Simulation summary

With PBE+D3(BJ), we obtain for the (11-20) surface of GaAlP2 in P3m1 (7.8 Å film) an E_vac − E_CBM of 3.9 eV.
Calculations on a 2D form of trigonal Ga2SeTe in P3m1 (4L) with PBEsol+D3(BJ) (remark: doubtful) yield an E_vac − E_CBM of 3.8 eV.
Calculations on a (11-20)-oriented rhombohedral AsGa2N surface in R3m (slab thickness = 3.6 Å) with DFT-PBEsol yield an E_vac − E_CBM of 3.4 eV.
Calculations on a (010)-cut slab of GaInN2 (thickness ≈ 12 Å, indices referred to the ordered cell) with rSCAN yield an E_vac − E_CBM of 4.5 eV.